{"formula": "free-standing ZrO2 slab (parent phase: tetragonal P42/nmc, orientation: (112), cation layers: 8)", "case": "Miller indices referred to a 3.6 × 3.6 × 5.2 Å cell, 1 HCl adsorbed per 37 Å² surface cell on each side", "xc": "r2SCAN+rVV10", "remark": "not checked against measurements; it may have no barrier to the lower form; sensitive to the arrangement of H; only metastable", "change from the bulk in the spacing between cation layers 7 and 8 (counted from the face with the higher vacuum level) [%]": -7.3}